1. indium gallium aluminum nitride In2GaAl3N6 (P31m), Al-site Ge, 1 in every 9 substituted: PBE computed largest gap near EF 1.176 eV, computed ε(lowest unoccupied) − ε(highest occupied) 0.000 eV
2. intermetallic Cu3Sn (P63/mmc): PBEsol unit-cell parameter a 5.492 Å, c-axis length 4.236 Å, D_calc 9.284 g/cc, average nearest-neighbour interatomic distance 2.601 Å, minimum atomic pair distance r_min 2.565 Å; vs measured: Cu3Sn (orthorhombic Cu3Ti type, Pmmn): density = 8.9 g/cm³
3. LaAu2 (P6/mmm): PBEsol+D3 D(E) averaged from about 0.2 eV below to about 0.2 eV above EF 0.787 states/eV per atom, mean Fermi velocity ⟨vF⟩ 4.665 10⁵ m/s
4. PtNiGe2 (P21/m), (010) surface, 3.6 Å film: PBE D(E) averaged from about 0.2 eV below to about 0.2 eV above EF 0.485 states/eV per atom
5. barium silicide BaSi2 (P6/mmm), (11-20) face, 8.2 Å thin film: PBEsol D(E) averaged from about 0.2 eV below to about 0.2 eV above EF 0.394 states/eV per atom
6. orthorhombic PtSi, (010) face, 5.4 Å thin film: PBE+rVV10L E_vac − EF 4.87 eV; vs measured: PtSi (Pnma): work function = 4.97 eV
7. SiSn (Imm2): SCAN (remark: doubtful: the gap is so narrow that the bands may be crossed or inverted) computed direct gap Eg,dir 0.365 eV
8. intermetallic NiAl5 (P2/m): EAM (force field) K0 97 GPa
9. Fe (Fm-3m), substitutional Cu dopant, 1 in every 27 substituted: PBE (remark: doubtful) D(E) averaged from about 0.4 eV below to about 0.4 eV above EF 1.576 states/eV per atom
10. lautite (CuAsS), As-site Si, 1 in every 8 substituted: r2SCAN D(E) averaged from about 0.4 eV below to about 0.4 eV above EF 0.187 states/eV per atom
11. CsCl-type AlRh, (110) face, 12.7 Å thin film: PBEsol (remark: doubtful: it includes the strain energy of another functional's geometry) surface energy γ 2.19 J/m^2
12. FeSi-type AlPt, (001) face, 7.3 Å thin film: r2SCAN E_vac − EF 4.55 eV